First-principles data

* pristine W(110), reaction Hf(NMe2)4 → Hf(NMe2)3* + NMe2* (Hf(NMe2)4 = tetrakis(dimethylamido)hafnium) at a full inhibitor layer of (dimethylamino)dimethyl(octyl)silane (bound by SiMe2(nOct)(NMe2) → SiC11H26N* + CH3*; 1.3 per nm²), supercell area 1.48 nm², p_gas = 10 Pa: transition-state theory on rev-vdW-DF2//r²SCAN+rVV10 (remark: not checked against measurements; an unconfirmed saddle; its electronic state is in doubt; the inhibitors move aside, over an unknown barrier; with estimated vibrations) decadic logarithm of the rate coefficient in s⁻¹ for reaction out of the adsorbed state at 250 °C -11.2
* amorphous HfO2 with 6.7 OH per nm², reaction O-H* + Hf(NMe2)4 → O-Hf(NMe2)3* + HNMe2 (Hf(NMe2)4 = tetrakis(dimethylamido)hafnium) at a full inhibitor layer of p-toluidine (bound by toluidine + OH* → C7H8N* + H2O; 4.2 per nm²), less one molecule per cell,, 1.19 nm² cell, gas at 10 Pa: transition-state theory on ωB97M-V//r²SCAN+rVV10 (remark: not checked against measurements; from a constrained structure, not a true saddle; one patch of a glass that a learned potential made; with estimated vibrations) decadic logarithm of the rate coefficient in s⁻¹ for reaction out of the adsorbed state at 250 °C -16.3
* clean TiN (100) facet, reaction AlH3(NMe3) → AlH2(NMe3)* + H* (AlH3(NMe3) = trihydrido(trimethylamine)aluminium), supercell area 1.16 nm², p_gas = 10 Pa: transition-state theory on optB88-vdW//r²SCAN+rVV10 (remark: r2SCAN+rVV10 missed its lab check on sticking probabilities; its electronic state is in doubt; with estimated vibrations) decadic logarithm of the rate coefficient in s⁻¹ for reaction out of the adsorbed state at 250 °C 0.8
* pristine Ru(0001), reaction [C4H9S]* + SiH(NMe2)3 → NMe2* + [C4H9S]SiH(NMe2)2 (SiH(NMe2)3 = tris(dimethylamino)silane) at a full inhibitor layer of butanethiol (bound by BuSH → C4H9S* + ½ H2; 5.7 per nm²), less one molecule per cell,, supercell area 1.57 nm², p_gas = 10 Pa: transition-state theory on optB88-vdW//r²SCAN+rVV10 (remark: not checked against measurements; from a constrained structure, not a true saddle; with estimated vibrations) decadic logarithm of the rate coefficient in s⁻¹ for reaction out of the adsorbed state at 250 °C -35.2
* dried amorphous SiO₂ surface exposing strained Si sites (free OH density 1.4 nm⁻²), reaction O-H* + HfCl4 → O-HfCl3* + HCl, supercell area 1.45 nm², p_gas = 10 Pa: transition-state theory on optB88-vdW//r²SCAN+rVV10 (remark: r2SCAN+rVV10 missed its lab check on sticking probabilities; a lower path may exist; one patch of a glass that a learned potential made; the slab has a lower form; with estimated vibrations) decadic logarithm of the rate coefficient in s⁻¹ for reaction out of the adsorbed state at 250 °C 5.5
* pristine Cu(111), reaction Hf(NMe2)4 → Hf(NMe2)3* + NMe2* (Hf(NMe2)4 = tetrakis(dimethylamido)hafnium) at a full inhibitor layer of butyltrihydroxysilane (bound by Si(nBu)(OH)3 → SiC4H11O3* + ½ H2; 5.4 per nm²), less one molecule per cell,, supercell area 1.48 nm², p_gas = 10 Pa: transition-state theory on rev-vdW-DF2//r²SCAN+rVV10 (remark: not checked against measurements; a surface atom is drawn up, over an unknown barrier; from a constrained structure, not a true saddle; the inhibitors move aside, over an unknown barrier; the reference layer relaxed to a lower form; with estimated vibrations) decadic logarithm of the rate coefficient in s⁻¹ for reaction out of the adsorbed state at 250 °C -28.0